Computed values

When the etch step *Al + *OH + HF(g) + HF(g) → *Al-F + HF(g) + H2O(g) (HF turning OH into H2O, with a second HF as the proton's relay) on hydroxylated α-Al2O3(1-102), with 4.1 terminal OH and 4.1 bridging OH per nm² (1.22 nm² cell) is calculated with RPBE//r²SCAN+rVV10 (remark: not checked against measurements), the reaction energy ΔE_r (free reactants → free products) is -0.61 eV, the energy of reaction from infinitely separated reactants to surface-bound products prior to desorption is -2.08 eV and the energy change on desorption of both gaseous product molecules is 1.46 eV.

When the bond-breaking step CHNH* → CH* + NH* on the Al/Cu-terminated (101) slab of θ-CuAl2 is calculated with rev-vdW-DF2 (remark: not checked against measurements), the Δ_rE for separately adsorbed species is -0.44 eV.

We ran r²SCAN+rVV10//rev-vdW-DF2 on the reaction CH3CH2I* → C2H5* + I* on Ru(0001) precovered with 2.9 CH2CHCH2 per nm² (1.02 nm² cell) (remark: not checked against measurements) and found that its Δ_rE for separately adsorbed species is -1.89 eV.

We ran RPBE//rev-vdW-DF2 on the reaction Ir(EtCp)(cod)* → Ir(cyclo[CCH2CH2CHCHCH2CH2CH])(EtCp)* + H* on Ir(100) (cod: 1,5-cyclooctadiene) (remark: this method puts whole depositions too far uphill; an adsorbate's ring lies on the surface, and has nearly left its metal) and found that its Δ_rE for separately adsorbed species is -1.75 eV.

When the reaction Si2H6* → SiH3SiH2* + H* on Ni/Si-terminated NiSi(010) (axes b < a < c) is calculated with rev-vdW-DF2 (remark: not checked against measurements; an adsorbate has partly split), the Δ_rE for separately adsorbed species is -0.61 eV.

We ran rev-vdW-DF2 on cyclo[C(CH3)(NCH3)N(CH3)SiH]* → SiHN(C(CH3)(NCH3))(CH3)* on Ni(111) (remark: not checked against measurements) and found that its Δ_rE for separately adsorbed species is -0.77 eV.

We ran optB88-vdW//rev-vdW-DF2 on the dissociation of adsorbed HCOOH into adsorbed COOH and H on N(CH3)2-precovered Mo(110) (2.7 N(CH3)2 per nm²) (simulation cell of 1.12 nm² in the surface plane) (remark: not checked against measurements) and found that its Δ_rE for separately adsorbed species is -0.62 eV.

When the reaction Si-Si + HBr → Si-Br + H-Si of one molecule with one Si-Si bond in a-SiC:H with 42 at.% H (modeled as Si40C44H60) (at one 2.39 Å bond picked for a low transition state, for a low product and as typical, with the attacked Si bonded to 2 C and 2 Si, and the leaving Si to 1 H, 2 C and 1 Si at angles of 98°, 116° and 116° to the bond) is calculated with r²SCAN on r²SCAN+rVV10 geometries (remark: the same calculation in r2SCAN+rVV10 missed its lab check on reaction energies; the glass is a bond-switching model), the net reaction energy E_rxn (reference: molecule in vacuum and empty glass matrix, negative values favorable) is -0.08 eV.